Calculated properties

formula, symmetry, functional, remark, result
Ca2B2O5, P212121, DFT-r2SCAN, -, C44 50.5 GPa; C55 33.9 GPa; C66 34.5 GPa
Ag2CuSbSe4, I-42m, r2SCAN + SOC, "The undoped crystal's own electrons and holes change the coefficient by 10 μV/K or more up to 10²⁰ per cm³ at 300 K, up to 10²¹ at 600 K and up to 10²¹ at 900 K, and the second set's often at heavier doping and lower temperature too. Those values hang on the overlap, and on giving electrons and holes the same relaxation time. r2SCAN can close a real gap", intrinsic a-axis conductivity normalised by the relaxation time τ at 300 K 21 ×10¹⁸ per Ω m s; intrinsic a-axis conductivity normalised by the relaxation time τ at 600 K 25 ×10¹⁸ per Ω m s; intrinsic a-axis conductivity normalised by the relaxation time τ at 900 K 31 ×10¹⁸ per Ω m s; c-axis electrical conductivity per relaxation time σ/τ of the undoped material at 300 K 14 ×10¹⁸ per Ω m s; c-axis electrical conductivity per relaxation time σ/τ of the undoped material at 600 K 15 ×10¹⁸ per Ω m s; c-axis electrical conductivity per relaxation time σ/τ of the undoped material at 900 K 18 ×10¹⁸ per Ω m s